ordered In0.8Al0.2P0.2As0.8 [#160], -2% [11-20] uniaxial strain by DFT-HSE06 => volume 26.5 Å³ per atom
RuAs4 [P-1] by DFT-r2SCAN => hole mass (harmonic mean over directions) 0.466 m_e, highest zone-centre vibration of the computed cell 297.3 cm⁻¹
Sr2OIBr [Ima2], -1.5% biaxial strain in the (100) plane by DFT-PBEsol => static permittivity 10.6
CoPd3 [#123] by SOGGA => volume 13.5 Å³ per atom
LaNbSe4 [#88] by TM => mean electron mass 1.55 electron masses
ordered In0.25Al0.75Sb [#160] by DFT-r2SCAN => volume 30.8 Å³ per atom
TaNiCu4 [#216] by DFT-r2SCAN (remark: without LO-TO splitting) => top optical phonon 413 cm⁻¹
Sc2GaS [C2/m] by DFT-r2SCAN => lattice constant a 6.205 Å, lattice constant b 3.582 Å, lattice constant c 7.203 Å, density 4.152 g/cm³, mean distance to the nearest neighbour 2.645 Å, mean distance from Ga to its 6 nearest neighbours 2.796 Å
4H-SiC [P63mc], -1% biaxial strain in the (10-10) plane by DFT-PBEsol => energy relative to the unstrained cell 4.089 meV/atom, mean in-plane stress, positive in tension -5.663 GPa
SrAlSi [#63], in the unit cell of CaAlSi by HISS => density of states within about 0.2 eV of the Fermi level 0.341 states/eV per atom
ordered Mg0.5Cd0.25Zn0.25Se [#115], (110) in-plane biaxial strain of -1% by DFT-HSE06 => computed smallest direct gap 2.669 eV
BaSrCa2Sb2O [#107] by SevenNet-0 (machine-learned potential) (remark: without LO-TO splitting) => top optical phonon 233 cm⁻¹